We ran DFT (r2SCAN) on a Ga atom (bonded to 5 O at 1.87 to 2.02 Å) in a-InGaZnO (In:Ga:Zn = 1:4:1) (defect-free, melt-quenched sample 1) (remark: such values missed their lab check; a learned potential made the glass) and found that its ⁷¹Ga quadrupole coupling constant (C_Q) is 14.4 MHz and its quadrupole asymmetry parameter η is 0.46.